KHgBr3 (Pm-3m); DFT (r2SCAN); atomic volume 34.4 A^3/atom